Ti3Pt [Pm-3n, #223], (111) facet by r2SCAN+rVV10 → E_surf 2.5 J/m^2